{"formula": "rhombohedral ZrV2C2", "sg": "#166", "case": "on the lattice of TaV2C2", "xc": "hybrid DFT (HSE06)", "remark": "without LO-TO splitting", "top zone-centre optical mode [1/cm]": 688}
{"formula": "monoclinic MgAg2Al2", "sg": "#12", "case": "at 3 GPa", "xc": "EAM (force field)", "remark": "doubtful: it relaxed to a cell whose proportions differ from the given one's by over 8%; without LO-TO splitting", "top zone-centre optical mode [1/cm]": 268}